[derived from the RPA on the volume (on r2SCAN's orbitals)] orthorhombic Th2Al3Si (#25): mass of Th per volume by the RPA = 5.79 g/cm³
[derived from the RPA on the volume (on r2SCAN's orbitals)] cubic Th2OsSn (#225): mass of Th per volume by the RPA = 7.52 g/cm³
[derived from the RPA on the volume (on r2SCAN's orbitals)] monoclinic Th2Tc2C3 (#12): mass of Th per volume by the RPA = 7.08 g/cm³
[derived from the RPA on the volume (on r2SCAN's orbitals)] monoclinic Th3B2C3 (#10): mass of Th per volume by the RPA = 9.05 g/cm³
[derived from the RPA on the volume (on r2SCAN's orbitals)] hexagonal ThPt3 (#194): mass of Th per volume by the RPA = 5.16 g/cm³
[derived from the RPA on the volume (on r2SCAN's orbitals)] Th3PbC2 (P63/mmc): mass of Th per volume by the RPA = 8.25 g/cm³
[derived from the RPA on the volume (on r2SCAN's orbitals)] orthorhombic Th2PdSi3 (#69): mass of Th per volume by the RPA = 6.22 g/cm³
[derived from the RPA on the volume (on r2SCAN's orbitals)] tetragonal Th3OsC3 (#123): mass of Th per volume by the RPA = 8.85 g/cm³